First-principles data

According to DFT-HSE06, B4BiAsSb2 [No. 38] has a lattice constant a of 3.659 Å, a lattice constant b of 7.328 Å, a lattice constant c of 10.35 Å, a density of 6.830 g/cm³, a mean distance to the nearest neighbour of 2.176 Å and a shortest distance from As to its first shell of neighbours of 2.114 Å.
At the DFT-r2SCAN level, CaRhCoP2 [No. 119] (4 GPa) shows a lattice constant a of 3.927 Å, a lattice constant c of 9.436 Å, a density of 6.023 g/cm³, a mean distance to the nearest neighbour of 2.444 Å, a shortest distance from Co to its first shell of neighbours of 2.303 Å and a longest distance from Co to its first shell of neighbours of 2.303 Å.